1. WPt3 [C2/m], (20-1) surface: r²SCAN E_surf 2.48 J/m²